Computed values

- NiFe (space group C2/m), +1.6% uniaxial strain along [001]: DFT-PBE unit-cell parameter a 8.298 Å, b lattice parameter 2.505 Å, cell length c 4.463 Å, ρ 8.323 g/cm³, mean nearest-neighbour distance 2.456 Å, minimum first-shell coordination distance d<sub>min</sub> of Ni 2.456 Å [measured: unstrained NiFe (tetrataenite, P4/mmm): density 8.28 g/cm³]
- Sc<sub>6</sub>InN<sub>7</sub> (space group R-3m), +1.5% isotropic strain within the (0001) plane: DFT-PBEsol unit-cell parameter a 3.236 Å, cell length c 53.95 Å, ρ 4.914 g/cm³, mean nearest-neighbour distance 2.259 Å, minimum first-shell coordination distance d<sub>min</sub> of N 2.236 Å, maximum distance from N to its first-shell neighbors 2.314 Å
- Hg<sub>3</sub>SeTe<sub>2</sub> (space group P-3m1), P = 1 GPa: DFT-PBE unit-cell parameter a 4.234 Å, cell length c 10.42 Å, ρ 9.607 g/cm³, mean nearest-neighbour distance 2.975 Å, average Hg-site bond length (6 nearest neighbors) 3.000 Å
- ZrTiS2Se2 (space group P3m1): PBE+D3(BJ) unit-cell parameter a 3.559 Å, cell length c 11.54 Å, ρ 4.736 g/cm³, mean nearest-neighbour distance 2.527 Å, minimum first-shell coordination distance d<sub>min</sub> of Zr 2.526 Å, maximum distance from Zr to its first-shell neighbors 2.666 Å
- Ge<sub>2</sub>BiSbS<sub>5</sub> (space group R3m), +0.8% uniaxial deformation along [0001]: rev-vdW-DF2 unit-cell parameter a 3.862 Å, cell length c 49.26 Å, ρ 4.982 g/cm³, mean nearest-neighbour distance 2.643 Å, minimum first-shell coordination distance d<sub>min</sub> of S 2.527 Å, maximum distance from S to its first-shell neighbors 3.004 Å
- AuInSTe (space group R3m), P = 3 GPa: DFT-PBE unit-cell parameter a 4.268 Å, cell length c 20.93 Å, ρ 7.114 g/cm³, mean nearest-neighbour distance 2.544 Å, minimum first-shell coordination distance d<sub>min</sub> of Te 2.829 Å, maximum distance from Te to its first-shell neighbors 2.829 Å
- Mg2AsBr (space group R3m), at 6 GPa: DFT-PBE unit-cell parameter a 4.285 Å, cell length c 18.74 Å, ρ 3.401 g/cm³, mean nearest-neighbour distance 2.502 Å, minimum first-shell coordination distance d<sub>min</sub> of Mg 2.434 Å, maximum distance from Mg to its first-shell neighbors 2.474 Å
- Nb2AsP (space group Imm2): DFT-PBE unit-cell parameter a 3.384 Å, b lattice parameter 3.428 Å, cell length c 11.59 Å, ρ 7.204 g/cm³, mean nearest-neighbour distance 2.565 Å, minimum first-shell coordination distance d<sub>min</sub> of As 2.612 Å
- MnNiAl (space group P63/mmc), -1% uniaxial strain along [1-100]: DFT-PBE unit-cell parameter a 4.108 Å, cell length c 5.142 Å, ρ 6.172 g/cm³, mean nearest-neighbour distance 2.438 Å, minimum first-shell coordination distance d<sub>min</sub> of Ni 2.371 Å, maximum distance from Ni to its first-shell neighbors 2.716 Å
- ordered Cd<sub>0.5</sub>Hg<sub>0.5</sub>Te (space group Cm), Cm site ordering, fraction of unlike pairs = 39%: DFT-r2SCAN unit-cell parameter a 15.40 Å, b lattice parameter 4.647 Å, cell length c 13.12 Å, ρ 6.669 g/cm³, mean nearest-neighbour distance 2.840 Å, interaxial angle β in the conventional cell 115.2 degrees
- Fe3Co6InAl2 (space group Immm), -1.2% biaxial strain in the (001) plane: DFT-PBEsol unit-cell parameter a 3.980 Å, b lattice parameter 5.678 Å, cell length c 12.19 Å, ρ 8.315 g/cm³, mean nearest-neighbour distance 2.411 Å, minimum first-shell coordination distance d<sub>min</sub> of In 2.502 Å
- 21R-SiC (space group R3m), -2% biaxial strain in the (0001) plane: DFT-PBEsol unit-cell parameter a 3.019 Å, cell length c 53.13 Å, ρ 3.334 g/cm³, mean nearest-neighbour distance 1.859 Å, minimum first-shell coordination distance d<sub>min</sub> of Si 1.858 Å, maximum distance from Si to its first-shell neighbors 1.888 Å [measured: unstrained SiC (21R (ccchcch stacking), R3m): a = 3.073, c = 52.78 Å (hexagonal axes); unstrained SiC (phase not stated): density 3.2 g/cm³ (fibre)]